Calculated properties

Calculations on SiCl4* on CoSi2(111) (Si-terminated) with 5.4 Co per nm² pre-adsorbed (lateral cell area: 1.12 nm²) with rev-vdW-DF2 (remark: this method missed its lab check on clean surfaces; it binds differently on the clean surface) yield a change in adsorption energy from the clean surface (positive if weaker) of -0.62 eV.

Calculations on the reaction 2 Ni(CH2CHCH2)2(g) + 13/2 [AlH(CH3)2]2(g) → Ni2Al3(s) + 4 Al(CH2CHCH2)(CH3)2(g) + 6 Al(CH3)3(g) + 13/2 H2(g) with RPBE//rev-vdW-DF2 (remark: this method missed its lab check, putting depositions too far uphill) yield an electronic reaction energy of -0.50 eV, a reaction free energy with each gas at 1 bar (200 °C) of -6.30 eV, a reaction free energy with each gas at 1 bar (300 °C) of -7.41 eV and a reaction free energy with each gas at 1 bar (400 °C) of -8.54 eV.

With r²SCAN+rVV10, we obtain for the band of the antisymmetric C-H stretch of CH3 bonded to N (the higher in wavenumber of 2 such; 2 modes per cell) at the reacting site before the step O-H* + O-SiMe2(NMe2)* → (O)2SiMe2* + HNMe2 (earlier: SiMe2(NMe2)2 binds at O-H and loses NMe2 as HNMe2) on a-InGaZnO4 surface at a coverage of 6.9 OH/nm² (A_cell = 1.2 nm²) (remark: one small patch, and a learned potential made the glass) a mean length of the stretching bonds of 1.093 Å and a Cartesian force constant between the bond's two atoms (along the bond) of 29.9 eV/Å².

With rev-vdW-DF2, we obtain for an ordered monolayer of the carboxylic acid C11H5F17O2 (R-COOH → RCOO* + ½ H2, R = 1H,1H,2H,2H-perfluorodecyl) on bare (0001)-oriented cobalt surface (molecules packed at 3.17 per nm², 1 to a cell) a number of gauche bonds in the tails of 0 per cell, a mean number of bonds to the surface of 2 per molecule and a mean bond length from the molecule's O to the surface's Co of 1.98 Å.

With HSE06 (relaxed in HSE06), we obtain for an O vacancy occupied by two H in amorphous In-Ga-Zn oxide with In:Ga:Zn = 3:1:2 (remark: a learned potential made the glass; not checked against measurements) a standard deviation over sites of the lowest single-hop barrier (charge 0, H moves among the metals) of 0.23 eV.

Calculations on O on C's site at the 30° Shockley partial in C (Fd-3m) (Burgers vector 1/6⟨112⟩, line along ⟨110⟩, glide plane (111), core structure: glide set, with its core atoms paired along the line, one defect per 10.1 Å of line) with dielectric-dependent r²SCAN hybrid on r²SCAN geometries (remark: the same calculation in r2SCAN missed its lab check in Si) yield a binding energy to the dislocation (positive if they attract, charge 0) of 3.25 eV.

Calculations on the Li-Ba pair (Li_i–Ba_Hf) in baddeleyite-type HfO2 (charge 0, spin 1/2, about C1 symmetry, nucleus: Ba with 8 O at 2.37 to 3.21 Å, part of the defect, 4.41 Å from the atom with the most spin) with DFT-HSE06 (remark: this charge is never the stable one; the isotropic part lacks core polarization) yield an isotropic ¹³⁷Ba hyperfine coupling a of 47.5 MHz and an axial ¹³⁷Ba hyperfine coupling b (A∥ = a + 2b) of 16.8 MHz.

With r²SCAN ΔSCF on r²SCAN+rVV10 geometries, we obtain for an Al atom (in C4H13AlNO; bonded to H, O and N, and to 3 O of the surface) of the adsorbed product of the step O-AlH2(NEtMe2)* + H2O → O-AlH(OH)(NEtMe2)* + H2 (earlier: AlH3(NEtMe2) binds at O-H and loses H as H2) on (0001)-oriented α-Al2O3 with its surface hydroxylated to 15.3 bridging OH per nm² (adsorbate coverage of 0.73 per nm²) (remark: its lab check passed, but had no case like this; the product may have lower forms) a core-level Al 2p3/2 binding-energy shift (relative to the substrate's own line) of -0.15 eV, an initial-state part of the Al 2p3/2 shift (relative to the substrate's own line) of -0.23 eV and a final-state (screening) part of the Al 2p3/2 shift (relative to the substrate's own line) of 0.08 eV.

Calculations on the surface reaction CH3CH(CH3)OH* → CH3CH(CH2)OH* + H* over Ru(0001) in the presence of 2.5 adsorbed acac groups per nm² (1.59 nm² cell, acac: acetylacetonate) with RPBE//rev-vdW-DF2 (remark: the reactant is unbound in this method, so this means little) yield an activation barrier from the adsorbed reactant of 1.03 eV.

With ωB97X-D3(BJ), we obtain for the gas-phase ligand exchange SiH(CH2CH3)(CH3)2 + Zn(C2H5)2 → SiH(CH2CH3)2(CH3) + Zn(C2H5)(CH3) a reaction entropy at 298 K and 1 bar of -0.5 J/(mol K) and a zero-point contribution to the reaction enthalpy of -0.4 kJ/mol.

Calculations on the dissociation of surface-bound SiCl3OCH(CH2N(CH3)2)(CH3) into surface-bound 1-dimethylamino-2-propoxide (dmap) and SiCl3 on Ni/Si-terminated NiSi(010) (axes b < a < c) (dmap: 1-dimethylamino-2-propoxide) with rev-vdW-DF2 (remark: not checked against measurements; the surface itself rearranges) yield a reaction energy (each species adsorbed separately) of -0.89 eV.

Calculations on the Zr-Si pair (ZrAl–SiAl) in wurtzite AlN (energetically preferred configuration in each charge state) with DD-r²SCAN (remark: the pair may not be bound; not checked against measurements) yield a relaxation volume (charge +2, Fermi level at the valence band top) of 5.4 Å³, a relaxation volume (charge +2, Fermi level at the conduction band bottom) of 19.5 Å³, a slope of the formation energy with tensile biaxial strain in the (001) plane (charge +2, Fermi level at the valence band top) of 22 meV/%, a slope of the formation energy with tensile strain under uniaxial stress along [100] (charge +2, Fermi level at the valence band top, minimum over orientations) of -10 meV/% and a slope of the formation energy with tensile strain under uniaxial stress along [100] (charge +2, Fermi level at the valence band top, maximum over orientations) of 18 meV/%.

With ωB97M(2) with measured sublimation enthalpies, we obtain for the reaction MoO2Br2(g) + 5/3 BH3(g) → Mo(s) + 2/3 BBr3(g) + BH2OH(g) + H2O(g) (remark: the same calculation in ωB97M-V missed its lab check) a reaction enthalpy at 298 K of -2.71 eV.

With HSE06 on r²SCAN geometries, we obtain for a Zn atom (neighbours O at 1.94, 1.99, 2.01, 2.04 and 2.41 Å; nearest metal Ga at 2.77 Å; 3.93 Å from the defect) at interstitial H (charge +1; as a hydroxyl; nearest metals Ga at 2.5 Å, Ga at 2.6 Å, Ga at 2.6 Å, Ga at 2.7 Å and Ga at 3.3 Å) in amorphous GaZnO_x (Ga/Zn = 5/1) (remark: such values missed their lab check; a learned potential made the glass; includes a lasting rearrangement of the glass) a quadrupole coupling C_Q of ⁶⁷Zn of -14.8 MHz and a field-gradient asymmetry η of 0.86.

With B2GP-PLYP-D3(BJ)//ωB97X-D3(BJ), we obtain for gaseous SnCl4(PH3) (name: tetrachloro(phosphine)tin) (remark: not checked against measurements) an adiabatic electron affinity (the anion is in loosely held pieces) of 2.43 eV and an anion vertical detachment energy (the anion is in loosely held pieces) of 3.69 eV.

Calculations on the vacancy-Zn pair (VAs–ZnGa) in cubic GaAs (charge +1, spin 1/2, about Cs symmetry, nucleus: As with 4 Ga at 2.45 to 2.47 Å, 2.45 Å from the atom with the most spin) with PBEsol on HSE06 geometries (remark: this charge is never the stable one) yield a quadrupole coupling eQVzz/h of ⁷⁵As of 23.7 MHz and a net spin on the atom (in its Voronoi cell) of 0.042 electrons.

Calculations on the band of the O-H stretch of OH bonded to Ga (2 modes per cell) on GaN(0001) surface with 75% of the surface Ga sites terminated by OH and 25% by H2O (A_cell = 1.0 nm²) with DFT-PBEsol (remark: not checked against measurements; the slab has an unscreened polarization field; another conformer than in r2SCAN+rVV10; rough, from few k-points) yield an infrared intensity (per cell, summed over both in-plane directions) of 75 km/mol.

With PW6B95-D3(BJ)//ωB97X-D3(BJ), we obtain for the gas-phase abstraction Rh(EtCp)(chd) + CH3 → Rh(cyclo[C(CHCH3)CHCHCHCH])(chd) + CH4 (chd: 1,3-cyclohexadiene) (remark: the same calculation in ωB97M-V missed its lab check on transition metals' reaction enthalpies) a reaction enthalpy at 298 K of -77.4 kJ/mol.

Calculations on Tc replacing Ti (TcTi) in rutile TiO2 (net spin moment: 2 μB for charge +1, 3 μB for charge 0) with HISS (remark: depends on the cell's size) yield a mass-weighted displacement ΔQ between the charge states (+1/0) of 2.02 amu^½ Å and a largest displacement of an atom between the charge states (+1/0) of 0.11 Å.

With r²SCAN+rVV10, we obtain for an isolated Ag adatom at a close-packed step edge of Al(100) a distance to the nearest Al atom (at the step's foot) of 2.60 Å and a magnitude of its Hirshfeld spin moment (at the step's foot) of 0.00 μB.

With DFT-r2SCAN, we obtain for an O atom (bonded to 4 In at 2.10 to 2.31 Å) (the lower in coupling of 2 such) in amorphous In2O3 (defect-free, quenched sample 5) (remark: such values missed their lab check; a learned potential made the glass) a quadrupole coupling C_Q of ¹⁷O of 2.44 MHz and a field-gradient asymmetry η of 0.37.

Calculations on the etch step *OH + *OH → *O + H2O(g) (H2O forming from OH and a neighbouring OH; once the site has reacted with 2 HF) on clean IrO2(110) (A = 1.20 nm² per surface cell) with rev-vdW-DF2//r²SCAN+rVV10 (remark: not checked against measurements; its electronic state is in doubt; other bonds change too; the initial surface may have a lower form) yield a reaction energy (to the adsorbed products, before desorption) of 1.13 eV.

Calculations on a Ga atom (bonded to 4 O; 3.48 Å from the defect) at interstitial H (charge +1; as a hydroxyl; nearest metals Ga at 2.3 Å, Ga at 2.5 Å, Ga at 2.5 Å, Ga at 2.7 Å and Zn at 2.8 Å) in amorphous Ga-Zn oxide (Ga:Zn = 2:1) with DFT-r2SCAN (remark: such values missed their lab check; a learned potential made the glass; includes a lasting rearrangement of the glass) yield a quadrupole coupling C_Q of ⁷¹Ga of -11.1 MHz and a field-gradient asymmetry η of 0.88.

With PW6B95-D3(BJ)//ωB97X-D3(BJ), we obtain for the pre-reaction complex of the gas-phase ligand exchange NiHCl + BH3 → NiH2 + BH2Cl (S = 1) (remark: not checked against measurements) an enthalpy at 298 K relative to the separated reactants of -224.3 kJ/mol.

Calculations on an O atom (neighbours In at 2.12 Å (which has 4 O), In at 2.16 Å (5 O), In at 2.32 Å (5 O), In at 2.40 Å (6 O); 2.87 Å from the defect) at an O vacancy with one H 4.3 Å away (charge 0; as H on metal; the missing O was bonded to 2 In and 2 Zn; the metals nearest to the vacant site are Zn at 1.9 Å, In at 2.1 Å, Zn at 2.2 Å, Zn at 2.6 Å and Zn at 3.2 Å) in amorphous In-Ga-Zn oxide (In:Ga:Zn = 1:1:2) with LAK on r²SCAN geometries (remark: not checked against measurements; a learned potential made the glass; it may ionize in a larger cell; this form is never the stable one in HSE06) yield an isotropic ¹⁷O hyperfine coupling of -48.2 MHz, a principal ¹⁷O hyperfine value (smallest in size) of -40.2 MHz, a principal ¹⁷O hyperfine value (middle in size) of -40.3 MHz and a principal ¹⁷O hyperfine value (largest in size) of -64.0 MHz.

Calculations on the reaction Ru(acac)2(CO)2* → Ru(acac)(CO)2* + acac* on Al-terminated RuAl(100) precovered with 4.3 C2H5 per nm² (1.61 nm² cell, acac: acetylacetonate) with rev-vdW-DF2 (remark: this method missed its lab check on clean surfaces' barriers; any barrier to entering the layer is left out; only an estimate, as no saddle converged) yield an energy of the transition state relative to the gas-phase reactant of -0.99 eV.

Calculations on an In atom (bonded to 6 O; 2.69 Å from the defect) at an O vacancy (charge +2; the missing O was bonded to 4 In; nearest metals In at 2.2 Å, In at 2.4 Å, In at 2.7 Å, In at 2.8 Å and In at 3.5 Å) in amorphous oxide with a metal composition of In:Ga:Zn = 10:1:1 with DFT-r2SCAN (remark: such values missed their lab check, which had only other elements; a learned potential made the glass) yield a quadrupole coupling C_Q of ¹¹⁵In of -132 MHz and a field-gradient asymmetry η of 0.51.

With r²SCAN+rVV10 on rescaled rev-vdW-DF2 geometries, we obtain for interstitial O beneath the TiN(100) surface (O areal density 1.4 nm⁻², energetically preferred site between 2.15 and 4.3 Å deep) (remark: the same calculation in rev-vdW-DF2 missed its lab check on pure metals) an absorption energy (O taken from gaseous H2O minus H2, negative if exothermic) of 3.99 eV and an energy relative to O on the surface of 4.74 eV.

Calculations on oxygen vacancy with incorporated nitrogen near the interface between amorphous Al2O3 and the amorphous InGaZnO4 beneath it (0.7 angstroms inside the InGaZnO4 (amorphous) from interface 2) with DFT-r2SCAN (remark: one site in one model; a lower structure may be missing; the passivant doesn't stay bonded at the defect; includes a wider rearrangement of the stack; an unsure charge correction; its depth differs with its charge; not checked against measurements) yield a binding energy (positive if bound) relative to a free N atom (Fermi level at the VBM of amorphous InGaZnO4) of 5.19 eV and a binding energy (positive if bound) relative to a free N atom (Fermi level at mid-gap of amorphous InGaZnO4) of 2.92 eV.

With r²SCAN+rVV10//rev-vdW-DF2, we obtain for decomposition of adsorbed CHCHCH to adsorbed C2H2 and adsorbed CH on the Rh(100) surface (remark: the same calculation in rev-vdW-DF2 missed its lab check) an activation barrier from the adsorbed reactant of 0.86 eV.

Calculations on the aqueous cleavage of the Si-O bond of Si(OH)3-OH by acetic acid (microsolvated by 3 extra waters, 1 mol/L etchant, associative route) with B3LYP-D4/C-PCM (remark: this method missed its lab check; rough, as its top isn't a saddle) yield a Gibbs energy rise at 25 °C (between the two points that set ωB97M-V's barrier) of 56.9 kJ/mol.

With DFT-HSE06, we obtain for a near-interfacial As vacancy in the HfO2/GaAs(001) heterostructure (Ga-terminated substrate) (IF 1, upper cation-terminated (001) GaAs face against HfO2, depth 7.6 Å in GaAs, NN: 4 Ga) (remark: one site in one model; one charge is only metastable; this method missed its lab check; includes rebonding) a vertical level above valence band of GaAs (charge +2 to +1) of 0.39 eV, a relaxation energy after the vertical transition (charge +2 to +1) of 0.84 eV and a mass-weighted displacement ΔQ between the charge states (+2/+1) of 11.1 amu^½ Å.